First-principles data

With HSE12s+SOC, we obtain for IrPtNi2Al4 (#107) (uniaxial strain ∥ [110]: +3%) a computed band gap of 0.0 eV.
With HSE06+D3, we obtain for C3H9ClSi (P21/m) a computed band gap of 7.2 eV.